DFT results

CsNaGa2H8 in R-3 by r²SCAN => vibrational free energy (50 K) 130 meV/atom, vibrational free energy (100 K) 126 meV/atom, vibrational free energy (200 K) 113 meV/atom, vibrational free energy (298 K) 94 meV/atom, vibrational free energy (600 K) 8 meV/atom, vibrational free energy (1000 K) -150 meV/atom